Computed values

Task: estimate the MACE-MPA-0 (machine-learned potential) result for CuGa₂S₄ [I4̄].
Answer: formation energy -0.52 eV atom⁻¹

Q: What does AM05 give for Ba₂AuAs [R3̄m]?
A: The formation energy is -0.90 eV atom⁻¹.